First-principles data

Q: What does harmonic transition-state theory on rev-vdW-DF2 give for MoO₂Br₂* → MoO₂Br* + Br* on Mo(110) already carrying 10.7 × 10¹⁴ O adatoms/cm² (periodic surface cell of 1.12 square nanometres) (remark: this method missed its lab check on clean surfaces' barriers; the layer rearranges into a higher form than its reference, and a lower one may exist; the layer has a lower arrangement that the search missed; the barrier may be too high, as the path starts above the reactants' lowest state)?
A: The log10 of the site-normalized backward rate constant in s⁻¹ at unit coverages, 300 °C is 1.5.